According to HSE06 on r²SCAN geometries, an O atom (bonded to 3 In and 1 Zn; to 2 In and 1 Zn without the defect; 3.09 Å from the defect) at interstitial H (charge -1; as H on metal; nearest metals In at 1.8 Å, Ga at 2.8 Å, In at 3.1 Å, In at 3.1 Å and Zn at 3.2 Å) in reduced-density amorphous InGaZnO<sub>4</sub> (ρ = 4.75 g cm⁻³) (remark: such values missed their lab check; a learned potential made the glass; usually not the lowest form at this charge) has an oxygen-17 quadrupolar coupling C_Q of 2.52 MHz.
According to LAK on r²SCAN geometries, an O atom (bonded to 1 In, 1 Ga and 2 Zn at 1.89 to 2.17 Å) in amorphous In-Ga-Zn-O (In:Ga:Zn = 1:1:4) (melt-quench model no. 3, without defects) (remark: such values missed their lab check; a learned potential made the glass) has an oxygen-17 quadrupolar coupling C_Q of -2.71 MHz.
According to r²SCAN, an O atom (bonded to 2 In, 1 Ga and 1 Zn; 2.89 Å from the defect) at an O vacancy holding one H (charge -1; as H on metal; the missing O was bonded to 3 In and 1 Zn; nearest metals Zn at 1.9 Å, In at 2.2 Å, In at 2.2 Å, In at 2.8 Å and Zn at 3.5 Å) in amorphous In-Ga-Zn-O (In:Ga:Zn = 2:1:1) (remark: such values missed their lab check; a learned potential made the glass; it may ionize in a larger cell; metals trap two of the electrons, and in HSE06 such forms are almost never as stable as charge +1) has an oxygen-17 quadrupolar coupling C_Q of -2.18 MHz and an asymmetry parameter η of the electric field gradient tensor of 0.53.
According to r²SCAN with semicore states, an O atom (bonded to 1 In and 2 Zn at 1.92 to 2.02 Å) in amorphous In-Ga-Zn-O (In:Ga:Zn = 1:1:2) (melt-quench model no. 5, without defects) (remark: such values missed their lab check; a learned potential made the glass) has an oxygen-17 quadrupolar coupling C_Q of 4.00 MHz.